Simulation summary

Crystal	System	Functional	Remark	O 1s binding energy shift in the initial-state approximation, relative to the O mean in the pristine film [eV]	Defect-induced initial-state shift in the O 1s binding energy of the same atom [eV]
amorphous InGaZnO4	O atom (bonded to 1 In and 2 Zn; 2.91 Å from the defect) at an O vacancy (charge 0; the missing O was bonded to 1 In, 1 Ga and 1 Zn; nearest metals In at 1.6 Å, Ga at 1.7 Å, Zn at 2.2 Å, Zn at 3.0 Å and Ga at 3.6 Å)	r2SCAN	not checked against measurements; a learned potential made the glass; with the core hole its sign may differ	-0.20	0.12